Calculated properties

* OH-terminated amorphous HfO₂ (6.7 OH nm⁻²), surface O atom (bonded to 2 H and Hf; donating an H bond to Cl, donating an H bond to O; 0.1 Å below the adsorbate-free surface's top heavy atom) beside intact adsorbed SiCl2, adsorbed at a surface density of 0.84 × 10¹⁴ per cm²: r2SCAN+rVV10 (remark: one small patch, and a learned potential made the glass; a bond of the surface opens) O-H bond length (min) 0.97 Å, largest bonded O–H distance 1.01 Å, bond distance R(O–Hf) 2.23 Å, H···O hydrogen-bond length (as donor) 1.62 Å, H···Cl hydrogen-bond length (as donor) 2.31 Å